DFT results

[GGA-PBEsol] triclinic Al1 Lu1 Nb2 O8 (P1), Nb-site Ta (6-fold site), on 1 of 6 sublattice sites (remark: doubtful: it relaxed to a cell whose proportions differ from the given one's by over 8%): calculated widest gap in the density of states around EF = 3.166 eV, calculated E_LUMO − E_HOMO = 3.166 eV